Simulation summary

## the gas-phase ion-pair formation e⁻ + ZrCl3 → ZrCl2⁺ + Cl⁻ + e⁻
B2GP-PLYP-D3(BJ)//ωB97X-D3(BJ) results
remark: not checked against measurements
thermochemical onset at 0 K: 9.01 eV

## the gas-phase dissociative electron attachment e⁻ + InF2I → InF2 + I⁻
r2SCAN-D4//ωB97X-D3(BJ) results
remark: not checked against measurements
thermochemical onset at 0 K: -0.47 eV